Computed values

When Ca2Sb2O2Se3 in C2/m is calculated with r²SCAN, the highest longitudinal-optic (LO) polar mode frequency is 619 cm⁻¹. We ran r2SCAN and HSE06 on Cr2OSe in P2_1/m and found that its highest longitudinal-optic (LO) polar mode frequency is 601 cm⁻¹. When IrBiP in P2_1/c is calculated with r²SCAN, the highest longitudinal-optic (LO) polar mode frequency is 413 cm⁻¹. We ran r2SCAN+U and HSE06 on Mg2CrV3O8 in R-3 and found that its highest longitudinal-optic (LO) polar mode frequency is 737 cm⁻¹. We ran r2SCAN+U on O3-NaCoO2 in R-3m and found that its highest longitudinal-optic (LO) polar mode frequency is 680 cm⁻¹. When NbS4 in C2/c is calculated with r2SCAN and r2SCAN+rVV10, the highest longitudinal-optic (LO) polar mode frequency is 535 cm⁻¹. We ran r2SCAN+U and HSE06 on MgNi4O8 in R-3m and found that its highest longitudinal-optic (LO) polar mode frequency is 683 cm⁻¹. We ran r²SCAN on 9R-BaSiO3 and found that its highest longitudinal-optic (LO) polar mode frequency is 813 cm⁻¹. When PbZr3O4F6 in Fm-3m is calculated with r²SCAN, the highest longitudinal-optic (LO) polar mode frequency is 644 cm⁻¹. When MgNiCoF6 in P-31c is calculated with r2SCAN+U and HSE06, the highest longitudinal-optic (LO) polar mode frequency is 574 cm⁻¹. We ran r2SCAN+U and HSE06 on YMnF5 in C2/c and found that its highest longitudinal-optic (LO) polar mode frequency is 612 cm⁻¹. We ran r²SCAN on ScSnF7 in P21 and found that its highest longitudinal-optic (LO) polar mode frequency is 665 cm⁻¹. When BaMn2(P2O7)2 in P-1 is calculated with r2SCAN+U and HSE06, the highest longitudinal-optic (LO) polar mode frequency is 1301 cm⁻¹. When K2SeBr6 in P4/mnc is calculated with r2SCAN and r2SCAN+rVV10 (remark: has imaginary modes), the highest longitudinal-optic (LO) polar mode frequency is 252 cm⁻¹. When Sc2GeO5 in C2/c is calculated with r²SCAN, the highest longitudinal-optic (LO) polar mode frequency is 870 cm⁻¹. We ran r²SCAN on Pb2(SO4)F2 in C2/c and found that its highest longitudinal-optic (LO) polar mode frequency is 1179 cm⁻¹. We ran r2SCAN+U and HSE06 on LaMn2O5 in Pbam and found that its highest longitudinal-optic (LO) polar mode frequency is 706 cm⁻¹. We ran r²SCAN on SrSbF7 in P-1 and found that its highest longitudinal-optic (LO) polar mode frequency is 712 cm⁻¹. We ran r2SCAN and HSE06 on CuMg(SO4)2 in P2_1/c and found that its highest longitudinal-optic (LO) polar mode frequency is 1295 cm⁻¹. We ran r2SCAN+U and HSE06 on Ca3Cr2O8 in C2 and found that its highest longitudinal-optic (LO) polar mode frequency is 983 cm⁻¹. When CdInBr3 in Pnma is calculated with r2SCAN and r2SCAN+rVV10, the highest longitudinal-optic (LO) polar mode frequency is 173 cm⁻¹. When SrCa2Se3 in P-3m1 is calculated with r2SCAN and r2SCAN+rVV10, the highest longitudinal-optic (LO) polar mode frequency is 259 cm⁻¹. We ran r²SCAN on Nd4O4Se3 in Amm2 and found that its highest longitudinal-optic (LO) polar mode frequency is 524 cm⁻¹. When Sr3WO6 in P2_1/c is calculated with r²SCAN, the highest longitudinal-optic (LO) polar mode frequency is 705 cm⁻¹.